r²SCAN+U run on double perovskite Sr2FeSbO6 [P21/c], temperature: 300 finished: r2SCAN+U BTE 4ph share of heat-carrying phonon scattering at room temperature = 16.8 %, mean free path at which the normalized cumulative κph reaches 0.5 at room temperature in r²SCAN+U BTE calculations = 6.1 nm
r²SCAN+rVV10 run on InTeCl [P21/c] finished: volume per atom = 30.9 Å^3/atom